r²SCAN run on In2SrBa2As3P [Cm, #8] (remark: doubtful) finished: electron effective mass m* = 0.31 m_e
optB86b-vdW run on BiMg8 (001) surface [I4/mmm, #139], 8.9 Å film (remark: doubtful: it includes the strain energy of another functional's geometry) finished: surface energy γ = 0.7 J m⁻²
rev-vdW-DF2 run on ZrHf3Se8 [P1, #1] (remark: doubtful: it includes the strain energy of another functional's geometry) finished: enthalpy of mixing ΔH_mix from the Pca21 end members ZrSe2 and HfSe2 = -0.078 meV per atom
PBEsol+DMFT run on TaFeMg2O6 [R3, #146], substitutional Mn on the Fe site, 1 in 4 (remark: not the ground state) finished: largest lasting magnetic moment of any d shell in the paramagnetic regime = 4.715 Bohr magnetons, largest unscreened (instantaneous) d-shell local moment = 4.742 Bohr magnetons
r²SCAN run on Hg3ZnSe4 [I-42m], Al substituting for Hg (site 2 of 2), 1 in 12 finished: cell parameter a = 6.055 Å, unit-cell parameter c = 11.99 Å, average distance from the dopant site to its 4 nearest neighbors = 2.433 Å, volumetric strain based on volume per atom = -0.596 %
HISS run on Al2Ga3P5 (100) surface [Imm2, #44], 5.8 Å film finished: electron affinity χ = 4.9 eV
GGA-PBEsol run on Al2Ag3Au8 (010) surface [Cmmm, #65], 7.5 Å film (remark: doubtful: the k-mesh, or the interpolation on it, may be too coarse) finished: E_vac − E_F = 4.2 eV
PET-MAD-S 1.6 (machine-learned potential) run on PbSr4S5 [I4/mmm, #139] finished: Hill shear modulus = 34.28 GPa, Young's modulus (Voigt–Reuss–Hill average) = 84.83 GPa, elastic modulus C11 = 97.65 GPa, elastic modulus C12 = 45.51 GPa, elastic modulus C13 = 19.07 GPa, elastic modulus C33 = 121.5 GPa